Simulation summary

When hexagonal antiperovskite Ba3SbN is calculated with r2SCAN+rVV10, the crystal density is 5.59 g/cm3, the energy above the lowest-energy combination of other phases is -147 meV per atom and the E_coh per atom is 3.99 eV atom⁻¹.

We ran GGA-PBE on delafossite AgCrO2 and found that its crystal density is 6.57 g/cm3, its energy above the lowest-energy combination of other phases is 91 meV per atom and its E_coh per atom is 4.56 eV atom⁻¹. Measurements on it find a density of 6.63 g/cm³ (delafossite type).

When Tl8Sb3S9 in Cm, no. 8 is calculated with r2SCAN+rVV10, the crystal density is 6.74 g/cm3, the energy above the lowest-energy combination of other phases is 60 meV per atom, the E_coh per atom is 3.10 eV atom⁻¹ and the electronic density of states at the Fermi level N(EF) is 0.57 per eV per atom.

When Cs4Pd2Sn9 in P4, no. 75 is calculated with GGA-PBE, the crystal density is 4.88 g/cm3, the energy above the lowest-energy combination of other phases is 88 meV per atom and the E_coh per atom is 2.84 eV atom⁻¹.